Compound  Case  Functional  Remark  ε(+1/0) above E$_V$ of bixbyite In$_2$O$_3$ [eV]
an O vacancy near the interface of amorphous Al2O3 on bixbyite In2O3(001)  5.1 Å into the amorphous Al2O3 from interface 2, at a site bonded to 3 Al  r2SCAN  one site in one model; one charge is only metastable; the same calculation in HSE06 missed its lab check  2.98